{"formula": "HfMoS3Te", "sg": "P3m1, #156", "case": "at p = 2 GPa", "xc": "rVV10", "density of states within about 0.2 eV of the Fermi energy [states/eV per atom]": 0.668}